a Ge dangling bond (backed by two Ge and one O) near the interface of HfO2 on Ge(001), 0.4 Å into the Ge from interface 2, the lower (001) face of Ge against HfO2, total charge -1, reaction: Ge-H + H in a bond of the channel → bare Ge + H2 by DFT-HSE06 (remark: one path at one site in one model; the bonds that change differ from those named; may include a change elsewhere in the stack; the products have a lower arrangement; not checked against measurements) => energy of the final state relative to the neutral dangling bond alone, H2 in the gas and an electron at the conduction edge of Ge -0.19 eV